We ran DFT-r2SCAN on a platinum self-interstitial (Pt_{i}) in Pt5Mg (space group No. 65) and found that its partial atomic volume of a single added Pt atom is 27.4 Å^3 and its difference in total cell magnetic moment (with minus without one interstitial Pt atom) is 0.00 μ_B.